Simulation summary

We ran RPBE//rev-vdW-DF2 on the reaction Al(CH3)2(Cp)* → Al(CH3)(Cp)* + CH3* on Al-terminated NiAl(100) (remark: this method puts whole depositions too far uphill; an adsorbate's ring lies on the surface, and has nearly left its metal) and found that its ΔE_rxn (species adsorbed separately) is -0.46 eV.
We ran RPBE//rev-vdW-DF2 on the reaction Rh(CH2CHCHCH2)(Cp)* → Rh(CH2CHCHCH)(Cp)* + H* on Rh(100) (remark: this method puts whole depositions too far uphill; an adsorbate's ring lies on the surface, and has nearly left its metal) and found that its ΔE_rxn (species adsorbed separately) is -0.17 eV.
When the reaction AlI2* → AlI* + I* on Al/Cu-terminated η2-CuAl(001) (axes b < c < a) is calculated with rev-vdW-DF2 (remark: this method puts whole depositions too far uphill), the ΔE_rxn (species adsorbed separately) is -0.13 eV.
When the loss of one H atom from adsorbed CH₃CNC(CH₂)CH₂ to the Co/Si-terminated CoSi₂(110) surface, leaving CH₂C(CH₂)NCCH₂* and H* is calculated with optB88-vdW//rev-vdW-DF2 (remark: not checked against measurements; the surface itself rearranges), the ΔE_rxn (species adsorbed separately) is 0.31 eV.